Task: estimate the DFT-r2SCAN result for Ga6IrY2 (space group C2/m).
Answer: Fermi-level density of states g(EF) in the presence of SOC 0.38 per eV per atom

Task: estimate the DFT-r2SCAN result for GaAuY2 (space group Amm2).
Answer: Fermi-level density of states g(EF) in the presence of SOC 0.59 per eV per atom

Q: What does DFT-r2SCAN give for Sc2Ti3Sn4 (space group P21/c)?
A: The Fermi-level density of states g(EF) in the presence of SOC is 0.51 per eV per atom.

Task: estimate the DFT-r2SCAN result for GaIrNb2 (space group Pmmm).
Answer: Fermi-level density of states g(EF) in the presence of SOC 0.56 per eV per atom

Q: What does DFT-r2SCAN give for Pt2Sc2La2O (space group I4/mmm)?
A: The Fermi-level density of states g(EF) in the presence of SOC is 0.70 per eV per atom and the E_coh with spin-orbit coupling is 5.86 eV per atom.

Task: estimate the DFT-r2SCAN result for AlHfNi2 (space group P63/mmc).
Answer: Fermi-level density of states g(EF) in the presence of SOC 0.63 per eV per atom and E_coh with spin-orbit coupling 5.34 eV per atom

Q: What does DFT-r2SCAN give for ZnPtMn (space group Imm2)?
A: The Fermi-level density of states g(EF) in the presence of SOC is 0.35 per eV per atom and the E_coh with spin-orbit coupling is 3.81 eV per atom.

Task: estimate the DFT-r2SCAN result for Mg3Sc4Th (space group P4/mmm).
Answer: Fermi-level density of states g(EF) in the presence of SOC 1.02 per eV per atom

Task: estimate the r2SCAN+rVV10 result for Mo3Te4S2 (space group P3m1).
Answer: Fermi-level density of states g(EF) in the presence of SOC 0.13 per eV per atom

Task: estimate the DFT-r2SCAN result for Pt4Pd2Ca2P (space group I4/mmm).
Answer: Fermi-level density of states g(EF) in the presence of SOC 0.47 per eV per atom

Q: What does r2SCAN+rVV10 give for Sb16Te3 (space group R-3m)?
A: The Fermi-level density of states g(EF) in the presence of SOC is 0.03 per eV per atom.

Task: estimate the DFT-r2SCAN result for Ga2InIr2NiZr3 (space group Amm2).
Answer: Fermi-level density of states g(EF) in the presence of SOC 0.37 per eV per atom